Computed values

Calculations on Ca3Ga3Si2SbO14 (space group P321) (-1.5% biaxial strain in the (0001) plane) with HSE (remark: doubtful) yield a hole effective mass m$_{h}$* harmonically averaged over directions of 7.519 m0.
Calculations on SrMgO$_{4}$ (space group C2) with WC yield a hole effective mass m$_{h}$* harmonically averaged over directions of 1.838 m0.
With LAK, we obtain for AlAsSiS (space group P3m1) a hole effective mass m$_{h}$* harmonically averaged over directions of 0.575 m0 and a median photon energy hν for optical transitions of 5.537 eV.
Calculations on Rb2K2Zn2SiGe (space group Cm) (Cm order with 67% unlike pairs) with GGA-PBEsol yield a hole effective mass m$_{h}$* harmonically averaged over directions of 1.091 m0 and an energy relative to the Amm2 ordering of 0.078 meV per atom.
With GGA-PBEsol, we obtain for ScInSi$_{2}$O$_{7}$ (space group Imma) (-2% equibiaxial strain in (001)) (remark: doubtful) a hole effective mass m$_{h}$* harmonically averaged over directions of 1.100 m0.
With GGA-PBEsol, we obtain for Rh$_{4}$Sb$_{4}$SeS$_{3}$ (space group R3) (+1.5% equibiaxial strain in (0001)) a hole effective mass m$_{h}$* harmonically averaged over directions of 0.377 m0, an E(ε) − E(0) of 6.011 meV per atom and an average in-plane stress (σ$_{xx}$ + σ$_{yy}$)/2 (tensile > 0) of 3.517 GPa.
With rVV10, we obtain for C$_{34}$H$_{44}$ (space group P-1) (pressurized to 3 GPa) (remark: doubtful) a hole effective mass m$_{h}$* harmonically averaged over directions of 3.761 m0.
With rev-vdW-DF2, we obtain for H$_{2}$GaCl$_{5}$ (space group P1) (remark: doubtful) a hole effective mass m$_{h}$* harmonically averaged over directions of 2.185 m0.
With LAK, we obtain for LiVPtZn (space group F-43m) a hole effective mass m$_{h}$* harmonically averaged over directions of 0.242 m0.
Calculations on Cs$_{2}$TlAlCl$_{6}$ (space group Fm-3m) (+1.5% (111) biaxial strain, out-of-plane dimension fixed) with GGA-PBEsol yield a hole effective mass m$_{h}$* harmonically averaged over directions of 1.304 m0, an E(ε) − E(0) of 1.640 meV per atom and an average in-plane stress (σ$_{xx}$ + σ$_{yy}$)/2 (tensile > 0) of 0.674 GPa.
With rVV10, we obtain for C$_{3}$H$_{3}$IO$_{2}$ (space group Cmce) (pressurized to 2 GPa) a hole effective mass m$_{h}$* harmonically averaged over directions of 2.151 m0.
With r²SCAN+rVV10, we obtain for ethylene glycol (C$_{2}$H$_{6}$O$_{2}$) a hole effective mass m$_{h}$* harmonically averaged over directions of 5.471 m0.